Simulation summary

HSE06 run on oxygen vacancy near the GeO2/Ge(111) interface, a-GeO2 side, 1.4 Å from interface 1, site with 2 Ge nearest neighbors (remark: one site in one model; one charge is only metastable; this method missed its lab check) finished: (+2/0) charge transition level above the Ge VBM = -0.83 eV, (+2/0) charge transition level below the CBM of Ge = 1.49 eV, Et − Ev (+2/0), a-GeO2 = 2.51 eV, trap depth below the conduction band of amorphous GeO2, +2/0 transition = 2.67 eV
r2SCAN run on interstitial hydrogen near the interface between HfO2 and Ge(001), 2.3 Å inside the Ge at interface 2, the lower (001) face against HfO2, bonds to 2 Ge in the +1 charge state and to 1 Ge in the -1 charge state (remark: one site in one model; a metastable level in HSE06; the same calculation in HSE06 missed its lab check) finished: (+1/0) charge transition level above the Ge VBM = 0.20 eV
HISS run on interstitial hydrogen near the interface between Al2O3 and Ge(001), 0.5 Å into the amorphous Al2O3 from interface 2, the lower (001) face of Ge against Al2O3, bonded to 1 O at charge +1, bonded to 1 O at charge -1 (remark: one site in one model; the H stays a proton, with its electrons on the stack's own atoms; not converged with the cell's size; the same calculation in HSE06 missed its lab check) finished: (+1/-1) charge transition level above the Ge VBM = 0.89 eV